crystal; space group; system; theory; remark; computed band gap [eV]
InZnMg₃; C2/m; -; hybrid DFT (HSE06); -; 0.0
Pt₂ZrSe₄Te₂; Cm; -; DFT-LDA; -; 0.0
SnCu₂Zr; P6₃/mmc; (101̄0) facet, slab thickness = 7.4 Å; r2SCAN+SOC; -; 0.0
InLuTe₂; Cm; -; hybrid DFT (HSE06); -; 0.5
TiTa; P4/nmm; -; DFT-LDA; -; 0.0
Al₃Rb₂; I4/mmm; -; hybrid DFT (HSE06); -; 0.4
LaScSe2; -; (11-20) film, about 12 Å thick (on the ordered crystal's own axes); DFT (r2SCAN); -; 0.0
TlGeSbBr₆; P312; (112̄0) facet, slab thickness = 14.3 Å; hybrid DFT (HSE06); doubtful: the cells may differ in a second way, such as a distortion that only some of them made, so their differences needn't come from the stated change; 3.1